DFT results

## rutile titanium(IV) oxide (space group P4_2/mnm, tetragonal), F_O, charge 0, spin 1/2, about Cs symmetry, nucleus: Ti with 6 O at 1.91 to 2.03 Å, 3.54 Å from the atom with the most spin
r2SCAN on HSE06 geometries results
remark: hardly checked against measurements for such a metal; the orbital term is left out, and may be large; in a test radical the isotropic part was over 25% off the all-electron value
⁴⁷Ti anisotropic hyperfine coupling b (A∥ = a + 2b): -0.52 MHz

## β-Si3N4 (space group P63/m), interstitial Ti, charge +1, spin 3/2, about S6 symmetry, nucleus: Ti with 6 N at 2.43 Å, part of the defect and with the most spin
DD-PBE0 on HSE06 geometries results
remark: transition-metal guests' couplings missed their lab check; the orbital term is left out, and may be large
⁴⁷Ti anisotropic hyperfine coupling b (A∥ = a + 2b): -1.35 MHz